{"compound": "gadolinium-doped HfO2 in the polar Pca2_1 phase, Gd on 12.5% of cation sites with compensating V_O on 3.12% of O sites", "system": "(001) film, +2% biaxial strain, Hf28Gd4O62 SQS cell, homogeneous polarization switching with polar and spacer layers interchanged", "method": "r²SCAN+rVV10", "remark": "this method missed its lab check; real films switch at far lower fields", "forward intrinsic coercive field (maximum-slope estimate from the switching path) [MV/cm]": 13.8, "intrinsic Ec from the steepest slope of the path (backward) [MV/cm]": 4.6}